DFT results

Task: estimate the MS0 result for ordered NiTe0.25S0.25Se1.5 [Cm] (remark: doubtful: it includes the strain energy of another functional's geometry).
Answer: energy of mixing ΔE_mix (reference states: Ni2TeSe3 and Ni2SSe3, both in space group C2/m) 4.494 meV/atom

Q: What does HSE06 give for YZn2Al2 [I4/mmm]?
A: The B0 is 83 GPa.